Computed values

With GGA-PBEsol, we obtain for CdCo2Mg [P4/mmm] (remark: not the ground state) a net moment of 0.59 μB per atom.
With HSE, we obtain for CrPt3S8 [C2/m] a net moment of 0.22 μB per atom.
With HISS, we obtain for Pd6TiY2 [P6/mmm] (remark: doubtful) a net moment of 0.13 μB per atom.
Calculations on F6NbTi [Fm-3m] with LDA (remark: doubtful) yield a net moment of 0.37 μB per atom.
With optB88-vdW, we obtain for Mn2SeTe [P3m1] (on the lattice of Cd2SeTe) a net moment of 2.50 μB per atom.
With PBEsol+SOC, we obtain for ReCo2Si [Fm-3m] (on the lattice of MnCo2Si) a net moment of 0.24 μB per atom.
Calculations on Fe3Ti2W [P4/mmm] with PBEsol+SOC yield a net moment of 0.30 μB per atom.
Calculations on Co4Ir2MoW [Amm2] with MGGAC yield a net moment of 0.49 μB per atom.
With rVV10, we obtain for Mn8Se5Te3 [Cm] (on the lattice of Zn8Te3Se5) a net moment of 1.85 μB per atom.
With HSE, we obtain for AgO6V2 [P-1] (at 6 GPa) (remark: doubtful: the run may have ended in a false, metastable or unconverged electronic or spin state) a net moment of 0.03 μB per atom.
Calculations on GeMn6Zn [P-6m2] with AM05 yield a net moment of 0.75 μB per atom.
Calculations on GeMnRhRu [F-43m] with rMS-RPBEl yield a net moment of 1.01 μB per atom.
With PBEsol+U, we obtain for DyPbPt [F-43m] (remark: not the ground state; doubtful: the cells may be in different spin or electronic states, so their differences needn't come from the stated change) a net moment of 1.59 μB per atom.
Calculations on Ge2MnSe4 [C2/m] (spins 120° spiral) with HSE yield a net moment of 0.00 μB per atom.
Calculations on Co3NiPd2 [Imma] with GGA-PBEsol (remark: doubtful: it relaxed to a cell whose proportions differ from the given one's by over 8%) yield a net moment of 1.14 μB per atom.
Calculations on CoGePtSi [P4mm] (on the lattice of PtTiGeSi) with r²SCAN yield a net moment of 0.21 μB per atom.